Calculated properties

Mg2ZnS3 (Cmc21) was studied in r2SCAN+rVV10, Reuss's bound at 300 K, where its Reuss bulk modulus at 300 K from dispersion-corrected r2SCAN equals 65.2 GPa.
Within r2SCAN+rVV10, Reuss's bound at 300 K, Mg2HgCdS4 (I-42m) is found to have a Reuss bulk modulus at 300 K from dispersion-corrected r2SCAN of 60.1 GPa.